First-principles data

Task: estimate the rev-vdW-DF2 result for Bi_3 on clean MgO(100) (unreacted with the surface) (remark: the same calculation in r2SCAN+rVV10 missed its lab check; the heaped form may be barely stable, or a saddle; the flat form isn't level).
Answer: ΔE(upright or heaped − flat-lying) 0.43 eV

Task: estimate the G0W0@ωB97X-D3(BJ)//ωB97X-D3(BJ) result for gaseous Zr(OMe)4(PH3) (name: tetramethoxo(phosphine)zirconium) (remark: not checked against measurements).
Answer: vertical ionization energy from occupied level 1 (counted from the HOMO, degenerate levels as one) 9.5 eV, vertical ionization energy from occupied level 2 (counted from the HOMO, degenerate levels as one) 9.7 eV, vertical ionization energy from occupied level 3 (counted from the HOMO, degenerate levels as one) 10.3 eV, vertical ionization energy from occupied level 4 (counted from the HOMO, degenerate levels as one) 10.9 eV, vertical ionization energy from occupied level 5 (counted from the HOMO, degenerate levels as one) 11.3 eV and vertical ionization energy from occupied level 6 (counted from the HOMO, degenerate levels as one) 14.0 eV

Q: What does r²SCAN give for near-interface Zn_Al in an a-Al2O3/a-In3GaZn2O8 stack (1.3 Å into the amorphous Al2O3 from interface 1, at a site bonded to 4 O) (remark: one site in one model; a metastable level in HSE06; the glass itself may hold the carrier; the same calculation in HSE06 missed its lab check)?
A: The trap energy ET − EV for the 0/-1 transition, with respect to the a-In3GaZn2O8 valence band is 0.30 eV.

Q: What does HSE06 give for oxygen interstitial close to the amorphous SiO2/amorphous InGaZnO4 interface (3.7 Å into the amorphous InGaZnO4 from interface 1, bonded to 1 O at charge +2, bonded to 2 Ga + 1 In at charge -2) (remark: one site in one model; its depth differs with its charge; this method missed its lab check)?
A: The isotropic 17O hyperfine splitting constant of the atom bearing the most spin density, in the +2 charge state is -42.6 MHz.

Task: estimate the LDA result for an SnS-type monolayer of SnGeSSe (Ge and S above, Sn and Se below) (in a form with the polar displacement along the diagonal, on its own relaxed lattice) (remark: not checked against measurements).
Answer: energy measured from that of the polar phase 28.43 meV per 4-atom cell

Task: estimate the ωB97X-D3(BJ) result for the gas-phase silylation reaction Ti(CH3CH(CH3)O)4 + Si2H6 → Ti(CH3CH(CH3)O)3(SiH3) + SiH3OCH(CH3)2.
Answer: ΔSr(T = 298 K, P = 1 bar) 33.4 J/(mol K) and vibrational zero-point term in ΔrH 1.9 kJ mol⁻¹

Task: estimate the r²SCAN result for hafnium-site titanium next to zirconium-site lanthanum in HfZrO4 (Pc, #7) (polar orthorhombic phase, Hf and Zr in alternate (001) planes, charge -1, atom: O with 1 Ti at 1.85 Å, 1 Zr at 2.11 Å and 1 La at 2.25 Å, 1.9 Å from the defect).
Answer: net Bader charge on O in the ground state -1.23 e and shift in the QTAIM atomic charge of O from its value in the defect-free crystal 0.09 e

Task: estimate the GGA-PBEsol result for a random distribution of Hf on the W sublattice of W (Im-3m, #229) (3.0 per 100 lattice sites).
Answer: root-mean-square displacement of atoms from their ideal lattice positions 0.02 angstrom and largest eigenvalue of the strain tensor relative to the volume-matched perfect crystal, in any cell, accurate to within 2 points 0.1 %

Q: What does transition-state theory on RPBE//r2SCAN+rVV10 give for the etch step (*O)3Si(OH) + H2O(g) + H2O(g) → (*O)2Si(OH)2 + *OH + H2O(g) (H2O breaking the Si-O back bond, with a second H2O as the proton's relay) on amorphous SiO2 with 1.4 free OH per nm² (at the Si that starts bonded to O at 1.62, O at 1.63, O at 1.65 and O at 1.66 Å, whose 1.66 Å bond breaks, 1.45 nm² cell) (remark: r2SCAN+rVV10 missed its lab check on barriers; one patch of a glass that a learned potential made; one site of one small amorphous model; the barrier may be largely the molecule's release from another site; the surface is metastable, as it has a lower form)?
A: The log10 of the rate constant in s⁻¹ for reaction from the adsorbed state at 25 °C is 2.5, the log10 of the rate constant in s⁻¹ for reaction from the adsorbed state at 250 °C is 6.5 and the log10 of the rate constant in s⁻¹ for reaction from the adsorbed state at 600 °C is 8.6.

Q: What does rev-vdW-DF2 give for atomic I on Si-terminated TaSi2(10-12) with 15.7 Si per nm² preadsorbed (1.53 nm² cell) (remark: the surface itself rearranges; the layer rearranges into a lower form than its reference; the layer is metastable)?
A: The nearest surface Si distance from adsorbate I is 2.50 angstrom.

Q: What does transition-state theory with Eckart tunneling on PW6B95-D3(BJ)//ωB97X-D3(BJ) give for the gas-phase formation of SiBr(OCH3)3 and CH3OH from Si(OCH3)4 and HBr by protonolysis (remark: the same calculation in ωB97M-V missed its lab check on rates)?
A: The log10 k at 100 °C (high-pressure limit, k in cm³ molecule⁻¹ s⁻¹) is -23.7, the log10 k at 200 °C (high-pressure limit, k in cm³ molecule⁻¹ s⁻¹) is -21.6, the log10 k at 300 °C (high-pressure limit, k in cm³ molecule⁻¹ s⁻¹) is -20.1 and the log10 k at 400 °C (high-pressure limit, k in cm³ molecule⁻¹ s⁻¹) is -19.1.

Task: estimate the r2SCAN on HSE06 geometries result for carbon on the silicon site next to silicon-site aluminum in 3C-SiC (F-43m, #216) (3C polytype, charge 0, spin 1/2, about Cs symmetry, nucleus: Al with 4 C at 1.95 to 2.19 Å, part of the defect, 2.19 Å from the atom with the most spin) (remark: the isotropic part lacks core polarization).
Answer: a_iso(²⁷Al) -30.7 MHz and axial part b of the aluminum-27 hyperfine interaction (A∥ = A_iso + 2b) 10.3 MHz